Computed values

PdSbS (space group Pca2$_1$) by r2SCAN -> unscreened Drude plasma energy 3.04 eV, smallest principal Drude plasma energy ħω_p 2.65 eV, first (lowest) plasmon energy 18.24 eV, total solar absorptance of an opaque surface 51 %, T$_{vis}$ of a 10 nm film 28 %, width of the energy range where the principal components of Re ε differ in sign 0.00 eV
MgCuGa (space group Pnma) by r2SCAN -> unscreened Drude plasma energy 5.84 eV, smallest principal Drude plasma energy ħω_p 5.21 eV, first (lowest) plasmon energy 13.79 eV, quasi-static Q$_{LSPR}$ (−ε$_1$/ε$_2$) at 633 nm 0.50, total solar absorptance of an opaque surface 28 %, T$_{vis}$ of a 10 nm film 17 %
Sc-Cu-In compound Sc$_5$CuIn$_3$ (space group P6$_3$/mcm) by r2SCAN -> unscreened Drude plasma energy 2.22 eV, smallest principal Drude plasma energy ħω_p 1.64 eV, first (lowest) plasmon energy 13.48 eV, quasi-static Q$_{LSPR}$ (−ε$_1$/ε$_2$) at 633 nm 0.45, total solar absorptance of an opaque surface 44 %, T$_{vis}$ of a 10 nm film 43 %
Mg-Ir-In compound MgIrIn$_4$ (space group Pmma) by r2SCAN -> unscreened Drude plasma energy 4.09 eV, smallest principal Drude plasma energy ħω_p 3.67 eV, first (lowest) plasmon energy 12.69 eV, quasi-static Q$_{LSPR}$ (−ε$_1$/ε$_2$) at 633 nm 0.02, total solar absorptance of an opaque surface 39 %, T$_{vis}$ of a 10 nm film 14 %
LaMgAg4 (space group F-43m) by r2SCAN -> unscreened Drude plasma energy 4.05 eV, first (lowest) plasmon energy 9.17 eV, quasi-static Q$_{LSPR}$ (−ε$_1$/ε$_2$) at 633 nm 0.72, total solar absorptance of an opaque surface 36 %, T$_{vis}$ of a 10 nm film 31 %, interband ε$_2$ averaged over 800–2500 nm 44
zirconium oxide (Zr$_3$O) (space group R$\bar{3}$c) by r2SCAN -> unscreened Drude plasma energy 2.13 eV, smallest principal Drude plasma energy ħω_p 1.77 eV, first (lowest) plasmon energy 14.58 eV, total solar absorptance of an opaque surface 45 %, T$_{vis}$ of a 10 nm film 22 %, width of the energy range where the principal components of Re ε differ in sign 0.00 eV
Ti-Mn-Ru-Rh compound TiMnRuRh (space group F$\bar{4}$3m) by r2SCAN -> unscreened Drude plasma energy 3.81 eV, first (lowest) plasmon energy 9.98 eV, total solar absorptance of an opaque surface 41 %, T$_{vis}$ of a 10 nm film 14 %, interband ε$_2$ averaged over 800–2500 nm 35
Au5In4 (space group C2/m) by r2SCAN -> unscreened Drude plasma energy 6.89 eV, smallest principal Drude plasma energy ħω_p 6.39 eV, first (lowest) plasmon energy 9.78 eV, quasi-static Q$_{LSPR}$ (−ε$_1$/ε$_2$) at 633 nm 1.0, total solar absorptance of an opaque surface 22 %, T$_{vis}$ of a 10 nm film 21 %
Ba-Zn-Al compound Ba$_2$Zn$_3$Al$_2$ (space group C2/m) by r2SCAN -> unscreened Drude plasma energy 3.82 eV, smallest principal Drude plasma energy ħω_p 3.19 eV, first (lowest) plasmon energy 10.36 eV, quasi-static Q$_{LSPR}$ (−ε$_1$/ε$_2$) at 633 nm 0.31, total solar absorptance of an opaque surface 38 %, T$_{vis}$ of a 10 nm film 26 %
Mg-Zr-Tc compound MgZr$_3$Tc$_2$ (space group P4/mmm) by r2SCAN -> unscreened Drude plasma energy 3.91 eV, smallest principal Drude plasma energy ħω_p 3.76 eV, first (lowest) plasmon energy 12.26 eV, total solar absorptance of an opaque surface 45 %, T$_{vis}$ of a 10 nm film 19 %, width of the energy range where the principal components of Re ε differ in sign 0.00 eV
Ba-Y-Mg compound Ba$_3$YMg$_4$ (space group P4/mmm) by r2SCAN -> unscreened Drude plasma energy 3.11 eV, smallest principal Drude plasma energy ħω_p 2.33 eV, first (lowest) plasmon energy 8.79 eV, quasi-static Q$_{LSPR}$ (−ε$_1$/ε$_2$) at 633 nm 0.15, total solar absorptance of an opaque surface 42 %, T$_{vis}$ of a 10 nm film 37 %
Lu-Cu-Sn compound LuCuSn (space group P6$_3$/mmc) by r2SCAN -> unscreened Drude plasma energy 3.69 eV, smallest principal Drude plasma energy ħω_p 2.58 eV, first (lowest) plasmon energy 14.29 eV, quasi-static Q$_{LSPR}$ (−ε$_1$/ε$_2$) at 633 nm 0.31, total solar absorptance of an opaque surface 45 %, T$_{vis}$ of a 10 nm film 35 %